{"compound": "LiSn3", "space_group": "I4/mmm", "system": "(102) surface", "method": "r²SCAN+rVV10", "E_vac − E_F [eV]": 4.0}
{"compound": "Os₂B₃", "space_group": "P6₃/mmc", "method": "r²SCAN+rVV10", "magnetic moment [μB per atom]": 0.0}
{"compound": "Y₂Ir₂Al", "space_group": "Immm", "method": "r2SCAN meta-GGA", "calculated E_g [eV]": 0.0}
{"compound": "Sr2CuO2Cl", "space_group": "R-3m", "method": "r²SCAN+rVV10", "magnetic moment [μB per atom]": 0.0}
{"compound": "zinc-blende InP", "space_group": "F-43m", "system": "interstitial H", "method": "r²SCAN, against HSE06's band edges", "deepest defect transition level, from the nearer of the VBM and CBM [eV]": 0.20, "donor ionization energy [eV]": 0.20}
{"compound": "zinc-blende ZnS", "space_group": "F4̄3m", "system": "(110)-oriented surface", "method": "r2SCAN meta-GGA", "specific surface energy [J/m2]": 0.6}
{"compound": "ScAu", "space_group": "Pm-3m", "system": "(110) surface", "method": "r2SCAN meta-GGA", "specific surface energy [J/m2]": 1.2}
{"compound": "Ga₂₇GeAs₂₆", "space_group": "F4̄3m", "method": "r2SCAN meta-GGA", "magnetic moment [μB per atom]": 0.0}
{"compound": "Zn₁₆SbS₁₅", "space_group": "I4̄3m", "method": "HSE06 hybrid DFT", "calculated E_g [eV]": 0.0}
{"compound": "Heusler Cu₂HfAl", "method": "r²SCAN+rVV10", "heat of formation [eV atom⁻¹]": -0.4}
{"compound": "Heusler LiNi2Ge", "space_group": "Fm-3m", "method": "r2SCAN meta-GGA", "magnetic moment [μB per atom]": 0.0}
{"compound": "Y₂Ir₂Ga", "space_group": "Immm", "method": "r2SCAN meta-GGA", "D_calc [g/cc]": 10.44, "formation energy ΔE_cp relative to the most competing phases [meV/atom]": -21, "cohesive energy (E_coh) [eV atom⁻¹]": 6.01, "total density of states (TDOS) at E_F [per eV per atom]": 0.50}
{"compound": "W₂B", "space_group": "I4/mcm", "method": "r²SCAN+rVV10", "magnetic moment [μB per atom]": 0.0}
{"compound": "YTa3O9", "space_group": "P21/m", "method": "r2SCAN meta-GGA", "D_calc [g/cc]": 8.00, "formation energy ΔE_cp relative to the most competing phases [meV/atom]": 1, "cohesive energy (E_coh) [eV atom⁻¹]": 7.40}
{"compound": "RuB2-type OsB₂", "system": "(110)-oriented surface", "method": "r²SCAN+rVV10", "specific surface energy [J/m2]": 2.4}
{"compound": "Ga₂₇As₂₆Se", "space_group": "F4̄3m", "method": "r2SCAN meta-GGA", "volume per atom [Å³ per atom]": 23}